First-principles data

Task: estimate the DFT (PBEsol) result for PtAl (Pnma).
Answer: D$_{calc}$ 12.21 g/cm3, mean distance to the closest neighbouring atom 2.531 angstrom, cell parameter a 5.401 angstrom, lattice constant b 4.131 angstrom, cell parameter along the c axis 5.417 angstrom and avg. distance from Al to its 6 NNs 2.591 angstrom
As measured, PtAl (P213) has a density of 12.8 g/cm³ (X-ray).